In2SrCl2Br2 (#12)
functional: hybrid DFT (HSE06)
calculated direct gap Eg,dir: 3.510 eV

vanadium titanium tantalum oxide VTiTaO6 (#102)
functional: DFT (r2SCAN)
maximum spin magnetic moment on a single atom: 1.580 μB

TiMoCN (#166), at the lattice parameters of TiNbCN
functional: r2SCAN+SOC
DOS within ~0.2 eV of EF: 0.538 states/eV per atom

TiMoGe2Si2 (#38), -1% [001] uniaxial strain
functional: DFT-PBEsol
average volume per atom: 14 Å³/atom

PdNiGe2 (Pmc21), on the lattice of CoNiGe2
functional: DFT (r2SCAN)
DOS within ~0.2 eV of EF: 0.256 states/eV per atom

NaPd2 (Fd-3m)
functional: HISS
bulk elastic modulus: 80 GPa

Nb3RuCN3 (Pm)
functional: DFT-PBEsol
remark: without LO-TO splitting
highest phonon wavenumber at q = 0 (without LO–TO splitting): 649 cm-1

CaZnHg4Se4Te2 (Cm), at 4 GPa
functional: hybrid DFT (HSE06)
calculated VBM–CBM gap: 1.2 eV

cesium lithium tungsten oxide CsLiWO4 (#82)
functional: DFT (r2SCAN)
average volume per atom: 21 Å³/atom

strontium yttrium ruthenium silicide SrYRu2Si2 (#99)
functional: r2SCAN+SOC
average volume per atom: 22 Å³/atom

LaZrNO2 (#24)
functional: SevenNet-0 (machine-learned potential)
average volume per atom: 15 Å³/atom

potassium calcium cadmium antimonide K2CaCdSb2 (#115), ε = +2.4% along [100], all other strain components zero
functional: hybrid DFT (HSE06)
calculated direct gap Eg,dir: 1.185 eV
strain-induced change in total energy: 2.873 meV/atom
axial stress under uniaxial loading (tensile positive): 1.070 GPa